Computed values

YIrPtGa$_2$ in P4/nmm, tetragonal by DFT-PBE → mean atomic volume 18.6 A^3/atom